Computed values

Cr2P3O10 in P2_1/m, no. 11 was studied in r²SCAN+U, where its electron occupation of the 3d subshell per chromium atom equals 4.1, its DOS-weighted average of E − E_F over occupied Cr 3d states equals -3.65 eV, its electron occupation of the 3p subshell per phosphorus atom equals 0.9, its DOS-weighted average of E − E_F over occupied P 3p states equals -8.40 eV, its electron occupation of the 2p subshell per oxygen atom equals 4.8 and its DOS-weighted average of E − E_F over occupied O 2p states equals -6.26 eV. Within r2SCAN, La3Zn2Al9 in Immm, no. 71 is found to have a bulk modulus K of 74 GPa.